DFT (PBEsol) predicts that Ba4In3GaBi4 (P3m1) has a CBM effective mass of 0.83 m_e.
DFT (PBEsol) predicts that NaAlSnPbO6 (R3) has a CBM effective mass of 0.26 m_e.
LAK predicts that SnGe$_2$SiSe$_8$ (#3) has a CBM effective mass of 1.12 m_e.
rev-vdW-DF2 predicts that a sheet of In3GaTeSe3 (Pm) (1 layer) has a CBM effective mass of 0.16 m_e.
DFT-LDA gives Ga$_6$PAs$_5$ (#5) a CBM effective mass of 0.02 m_e.
DFT (PBEsol) predicts that LaCrCl$_3$F$_3$ (#42) (remark: doubtful) has a CBM effective mass of 1.18 m_e.
DFT (PBEsol) gives Ag$_2$Al$_2$SeS$_3$ (#5) a CBM effective mass of 0.19 m_e.
DFT (PBEsol) gives CaHgBr2 (R-3m) a CBM effective mass of 0.60 m_e.